Computed values

Formula & Space group & Case & Theory & Remark & Result \\
\hline
substitutional Si on an Ga site near the amorphous HfO2/amorphous InGa3Zn2O8 interface & - & 0.6 Å into the amorphous InGa3Zn2O8 from interface 2, at a site bonded to 4 O, Fermi level at the VBM of amorphous InGa3Zn2O8, against Si and α-Ga & HSE & one site in one model; a hybrid's energy for a metal is a doubtful reference; not checked against measurements & defect formation energy E_f for q = +1 -4.94 eV \\
reaction Ti(N(CH3)2)2Cl2* → Ti(N(CH3)2)2Cl* + Cl* on Si/Ti-terminated Ti5Si3(0001) & - & - & optB88-vdW//rev-vdW-DF2 & the same calculation in rev-vdW-DF2 missed its lab check; the program warned about an electronic state; the barrier may be far too high, as the path may not begin at the reactant's lowest pose; it probably has a faster way to split & forward activation barrier from the adsorbed reactant 0.54 eV; energy of the activated complex relative to the reactant in the gas phase -2.92 eV \\
the gas-phase protolysis Ti(CH3)Cl3 + HI → Ti(CH3)Cl2I + HCl & - & - & transition-state theory with Eckart tunneling on ωB97M-V//ωB97X-D3(BJ) & this method missed its lab check on rates & log₁₀ reaction probability per collision (100 °C, high-pressure limit) -12.7; log₁₀ reaction probability per collision (200 °C, high-pressure limit) -10.8; log₁₀ reaction probability per collision (300 °C, high-pressure limit) -9.5; log₁₀ reaction probability per collision (400 °C, high-pressure limit) -8.5 \\
amorphous Ga-Zn oxide (Ga:Zn = 5:1) & - & Ga atom (bonded to 4 O; 3.98 Å from the defect) at interstitial H (charge +1; as a hydroxyl; nearest metals Ga at 2.3 Å, Ga at 2.8 Å, Ga at 2.9 Å, Zn at 2.9 Å and Ga at 3.1 Å) & LAK on r2SCAN geometries & such values missed their lab check; a learned potential made the glass & ⁷¹Ga NMR quadrupolar coupling parameter C_Q 30.6 MHz \\
Ge(100)-(2×1) with each dimer capped by two H, one per atom, plus 6.3 adsorbed O per nm² & - & cell area 1.28 nm² & r2SCAN+rVV10 & a rebuilt layer, which a real surface needn't reach & back bonds broken per computational cell 3 \\
Br at the bcc Mo Σ5 (310)[001] symmetric tilt GB & - & most compressed Mo substitutional site, solute coverage 1/0.78 nm⁻² & r²SCAN & this method missed its lab check & impurity segregation energy with respect to the substitutional position in bulk Mo (negative = attractive) -0.29 eV \\
non-crystalline In–Ga–Zn oxide with [In]:[Ga]:[Zn] = 3:2:1 & - & O atom (bonded to 3 In; 3.66 Å from the defect) at an O vacancy (charge +2; the missing O was bonded to 4 In; nearest metals In at 2.3 Å, In at 2.5 Å, In at 2.6 Å, In at 2.9 Å and In at 3.2 Å) & HSE06 on r2SCAN geometries & such values missed their lab check; a learned potential made the glass & electric quadrupole coupling constant C_Q of the O-17 nucleus 5.41 MHz \\
In vacancy close to the interface between HfO2 and the In-terminated InAs(001) surface & - & 3.5 Å into the InAs from interface 2, the lower cation-terminated (001) face of InAs against HfO2, at a site bonded to 4 As & TASK & one site in one model; a nearby site is lower; a lower state of another sort isn't counted; not converged with the cell's size; the same calculation in HSE06 missed its lab check & effective correlation energy U_eff at charge state -2 -0.42 eV \\
chlorine substituting for oxygen in amorphous indium gallium oxide with In:Ga = 3:1 & - & O site originally coordinated by four In atoms at 2.15, 2.16, 2.17 and 2.21 Å & r²SCAN & a learned potential made the glass; not checked against measurements; one site in one model; includes a lasting rearrangement of the glass & Fermi level, counted upwards from the conduction band minimum, at which the ion takes two electrons and parts into a neutral O vacancy and a distant ion (charge +1) 1.34 eV \\
Ni(dmap) adsorbed on Ni/Si-terminated NiSi(111) precovered with 10.4 O per nm² & - & 1.16 nm² cell, dmap: 1-dimethylamino-2-propoxide & rev-vdW-DF2 & the surface itself rearranges; the layer rearranges into a lower form than its reference; the layer has a lower arrangement that the search missed; the search may have missed a lower arrangement of the layer; may include a further rebuilding of the surface & adsorbate net charge from Bader charge analysis -0.85 e; work-function difference between the surface with and without the adsorbate -1.48 eV; upper end of the adsorbate's harmonic vibrational spectrum 3072 cm^-1 \\
gas-phase dissociative electron attachment e⁻ + AlMe2(iPr-amd) → AlMe(iPr-amd)⁻ + CH3 & - & iPr-amd: N,N'-diisopropylacetamidinato & PBE0-D3(BJ)//ωB97X-D3(BJ) & not checked against measurements & 0 K thermochemical threshold energy 3.22 eV \\
polar o-phase (Pca21) Hf0.5Zr0.5O2 (111) layer between two grounded Ir (111) contacts & - & idealized single-domain stack with sharp interfaces, ordered alloy film of 10 cation planes, its in-plane lattice imposed on cubic close-packed Ir, polarization taken as the change from cubic fluorite & RPBE on r2SCAN+rVV10 geometries & not checked against measurements & out-of-plane internal field E_int in the film (positive if parallel to the polarization) 0.5 MV/cm \\
β-Si3N4(10-10) with 4.5 NH2 and 4.5 NH per nm² & - & band of the free N-H stretch of hydrogen-bonded NH2 bonded to Hf and Si (one mode per cell) at the reacting site after the step N-H* + HfCl4 → N-HfCl3* + HCl, 1.3 nm² cell & rev-vdW-DF2 & not checked against measurements; the product may have lower forms & infrared intensity I⊥ (per cell, field perpendicular to the surface plane) 0.4 km/mol \\
acetic acid adsorbed on 4H-SiC(000-1), with one H on each top C atom & - & molecularly adsorbed at 1.02 per nm² & r2SCAN+rVV10 & - & Q_Bader(adsorbate), net -0.01 e; vacuum level shift ΔE_vac due to adsorption -0.09 eV \\
monoclinic HfO2 & P21/c & complex of a N atom occupying an O lattice site and a Mg atom occupying a Hf lattice site (NO–MgHf), charge 0, spin 1/2, on the O site with 3 Hf at a mean 2.08 Å, about C1 symmetry, nucleus: O with 3 Hf at 2.03 to 2.12 Å, 2.63 Å from the atom with the most spin & DD-PBE0 on HSE06 geometries & - & Fermi contact hyperfine coupling a_iso of ¹⁷O -13.9 MHz; anisotropic ¹⁷O hyperfine coupling constant b (A∥ = a + 2b) -6.38 MHz; ¹⁷O quadrupole coupling constant -0.67 MHz; Voronoi atomic spin population ρ 0.037 electrons \\
[Rh(C3H4N2)(OH)(H2O)4]²⁺(aq) & - & octahedral, singlet, ligand bound by 1 ring N, protonated at ring N; ligand, in any protonation state: imidazole & B3LYP-D4/C-PCM with 12 explicit outer waters & - & mean length of the bonds between Rh and the ligand's endocyclic N 1.991 Å; d_avg(Rh–OH) 2.016 Å; average Rh–OH₂ bond length 2.077 Å; number of hydrogen bonds accepted from the solute by outer-shell water molecules 8; H-bond count with outer waters (solute as acceptor) 4 \\